compound & space group & experimental value & functional & E$_{f}$ [eV/atom] \\
\hline
Ba3Tb2P4S16 & Pbcn & - & PBEsol & -1.22 \\
cementite-type Pd$_{3}$Si & - & formation enthalpy -253 kJ/mol, or -0.655 eV/atom (298 K) & B3LYP & -0.62 \\